Calculated properties

r2SCAN+rVV10 run on Ca2Bi2Se5 (space group P-3m1) finished: E_vac − E_CBM (monolayer) = 4.58 eV, out-of-plane distance between a layer's outermost nuclei = 13.82 Å, monolayer strain on release from the crystal = -0.2 %, stacking period per layer in the parent crystal = 16.64 Å, nearest atom-pair distance across the interlayer gap = 3.72 Å
r2SCAN+rVV10 run on tin monosulfide (space group Pnma) finished: E_vac − E_CBM (monolayer) = 3.26 eV, out-of-plane distance between a layer's outermost nuclei = 2.28 Å, stacking period per layer in the parent crystal = 4.21 Å, nearest atom-pair distance across the interlayer gap = 3.37 Å
r2SCAN+rVV10 run on Li2HfI6 (space group R-3) finished: E_vac − E_CBM (monolayer) = 4.01 eV, out-of-plane distance between a layer's outermost nuclei = 3.33 Å, monolayer strain on release from the crystal = 0.2 %, stacking period per layer in the parent crystal = 6.79 Å, nearest atom-pair distance across the interlayer gap = 4.17 Å
r2SCAN+rVV10 run on PaIBr (space group C2/m) finished: E_vac − E_CBM (monolayer) = 3.99 eV, out-of-plane distance between a layer's outermost nuclei = 4.53 Å, monolayer strain on release from the crystal = 0.0 %, stacking period per layer in the parent crystal = 7.75 Å, nearest atom-pair distance across the interlayer gap = 3.96 Å
r2SCAN+rVV10 run on PtSnO4 (space group C2/m) finished: E_vac − E_CBM (monolayer) = 5.19 eV, out-of-plane distance between a layer's outermost nuclei = 1.97 Å, stacking period per layer in the parent crystal = 4.15 Å, nearest atom-pair distance across the interlayer gap = 2.88 Å
r2SCAN+rVV10 run on CdIn2I2Cl2 (space group C2/m) finished: E_vac − E_CBM (monolayer) = 3.10 eV, out-of-plane distance between a layer's outermost nuclei = 4.11 Å, stacking period per layer in the parent crystal = 7.05 Å, nearest atom-pair distance across the interlayer gap = 3.53 Å
r2SCAN+rVV10 run on scandium(III) sulfide (space group R-3m) finished: E_vac − E_CBM (monolayer) = 5.04 eV, out-of-plane distance between a layer's outermost nuclei = 5.84 Å, monolayer strain on release from the crystal = 0.0 %, stacking period per layer in the parent crystal = 9.41 Å, nearest atom-pair distance across the interlayer gap = 3.58 Å
r2SCAN+rVV10 run on RuOF2 (space group Pca21) finished: E_vac − E_CBM (monolayer) = 7.83 eV, out-of-plane distance between a layer's outermost nuclei = 5.61 Å, monolayer strain on release from the crystal = 0.0 %, stacking period per layer in the parent crystal = 7.39 Å, nearest atom-pair distance across the interlayer gap = 2.72 Å
r2SCAN+rVV10 run on LiIn(IO3)4 (space group P-1) finished: E_vac − E_CBM (monolayer) = 3.47 eV, out-of-plane distance between a layer's outermost nuclei = 7.01 Å, stacking period per layer in the parent crystal = 8.51 Å, nearest atom-pair distance across the interlayer gap = 2.64 Å
r2SCAN+rVV10 run on niobium diselenide (space group P-6m2), layer: kind 2 of 3 finished: E_vac − E_CBM (monolayer) = 5.52 eV, M_tot (monolayer) = 1 μB per formula unit, out-of-plane distance between a layer's outermost nuclei = 3.35 Å, monolayer strain on release from the crystal = -0.2 %, stacking period per layer in the parent crystal = 6.36 Å, nearest atom-pair distance across the interlayer gap = 3.60 Å
r2SCAN+rVV10 run on AlSiS3 (space group P-31m) finished: E_vac − E_CBM (monolayer) = 3.19 eV, out-of-plane distance between a layer's outermost nuclei = 3.07 Å, monolayer strain on release from the crystal = 0.0 %, stacking period per layer in the parent crystal = 6.41 Å, nearest atom-pair distance across the interlayer gap = 3.77 Å
r2SCAN+rVV10 run on AgHg2O2(NO3) (space group Pnma) finished: E_vac − E_CBM (monolayer) = 4.05 eV, out-of-plane distance between a layer's outermost nuclei = 1.52 Å, stacking period per layer in the parent crystal = 3.02 Å, nearest atom-pair distance across the interlayer gap = 2.70 Å
r2SCAN+rVV10 run on C10H18O10Sr (space group P-1) finished: E_vac − E_CBM (monolayer) = 0.90 eV, out-of-plane distance between a layer's outermost nuclei = 13.03 Å, stacking period per layer in the parent crystal = 10.04 Å, nearest atom-pair distance across the interlayer gap = 1.64 Å
r2SCAN+rVV10 run on cadmium iodide (space group P3m1) finished: E_vac − E_CBM (monolayer) = 3.72 eV, out-of-plane distance between a layer's outermost nuclei = 3.44 Å, monolayer strain on release from the crystal = 0.0 %, stacking period per layer in the parent crystal = 6.89 Å, nearest atom-pair distance across the interlayer gap = 4.24 Å
r2SCAN+rVV10 run on RbTl2F3 (space group Pmc21) finished: E_vac − E_CBM (monolayer) = 2.12 eV, out-of-plane distance between a layer's outermost nuclei = 8.26 Å, stacking period per layer in the parent crystal = 10.36 Å, nearest atom-pair distance across the interlayer gap = 3.76 Å
r2SCAN+rVV10 run on PdH2S4O14 (space group P21/c) finished: E_vac − E_CBM (monolayer) = 5.56 eV, M_tot (monolayer) = 2 μB per formula unit, out-of-plane distance between a layer's outermost nuclei = 6.65 Å, stacking period per layer in the parent crystal = 8.19 Å, nearest atom-pair distance across the interlayer gap = 1.57 Å